DFT results

Formula	Symmetry	System	Method	Result
W8Cr	I4/mmm	(100) surface, 9.4 Å film	HSE06 hybrid DFT	DOS within ~0.2 eV of E_F 0.549 states/eV per atom
Mg3RuPd2In2Ge	Amm2	-	SOGGA	average volume per atom 17 A^3/atom